First-principles data

harmonic transition-state theory on r2SCAN+rVV10//rev-vdW-DF2 gives the reaction of adsorbed H$_2$ with adsorbed O to give adsorbed OH and adsorbed H on Ru(0001) pre-covered with 11.8 O atoms per nm² (1.02 nm² cell) (remark: the same calculation in rev-vdW-DF2 missed its lab check on clean surfaces' barriers; a stray imaginary mode, so a lower structure may lie near) a log10 of the forward rate constant in s⁻¹ (200 °C, per site at unit coverages) of 2.0, a log10 of the forward rate constant in s⁻¹ (300 °C, per site at unit coverages) of 3.3 and a log10 of the forward rate constant in s⁻¹ (400 °C, per site at unit coverages) of 4.1.
harmonic transition-state theory on optB88-vdW//rev-vdW-DF2 predicts that the MoI$_2$* + H* → MoI* + HI* step on the (321) surface of Mo (remark: the same calculation in rev-vdW-DF2 missed its lab check on barriers; no saddle, and the path may rise further) has a log10 of the forward rate constant in s⁻¹ (200 °C, per site at unit coverages) of -13.4, a log10 of the forward rate constant in s⁻¹ (300 °C, per site at unit coverages) of -8.6 and a log10 of the forward rate constant in s⁻¹ (400 °C, per site at unit coverages) of -5.3.